According to HSE06-D3(BJ)//r2SCAN+rVV10 with a ωB97M-V cluster correction, the etch step (*O)3SiF + H2O(g) → (*O)2SiF(OH) + *OH (H2O breaking the Si-O back bond) on α-cristobalite SiO₂ (101) slab, NH₂ coverage 4.9 nm⁻² (1.63 nm² cell) (remark: not checked against measurements; the surface is metastable, as it has a lower form) has an energy of adsorption before reaction (negative = favourable) of -0.49 eV and an energy change on forming the product from the separated reactants of -0.13 eV.

According to HSE06, a nitrogen self-interstitial in BN in F-43m, cubic (net spin 2 μB at charge +1 and 1 μB at charge 0) (remark: such energies were too low in their lab check) has a vertical emission energy for radiative electron capture at charge state +1 of 3.32 eV, an E_opt (vertical), electron photoionization to the conduction band from charge 0 of 4.68 eV, a vertical emission energy for radiative hole capture at charge state 0 of 1.11 eV and a vertical optical ionization energy, hole to the valence band, initial charge state +1 of 2.47 eV.